Task: estimate the vdW-DF-C09 result for Mo_Mg in CaIrO3-type MgGeO3 (on 1 of 6 sublattice sites) (remark: doubtful: the moment doesn't fit the electron count, so bands are partly filled on this k-mesh).
Answer: total spin moment m_s of the cell 2.375 Bohr magnetons and highest spin moment of any atom 1.892 Bohr magnetons

Task: estimate the HSEsol result for a two-dimensional (2D) nanosheet of Zr2SSe3 (Pmn21) (1 ML).
Answer: calculated E_g (direct) 1.266 eV

Q: What does HISS give for Mn_Cu in Ru3CuAl6 (C2) (on 1 of 4 sublattice sites)?
A: The average DOS within approximately ±0.4 eV of the Fermi level is 0.211 states/eV per atom.

Task: estimate the vdW-DF3-opt2 result for the (110) surface of LaNi3Zn2 (Cmcm) (6.1 Å film).
Answer: workfunction 3.66 eV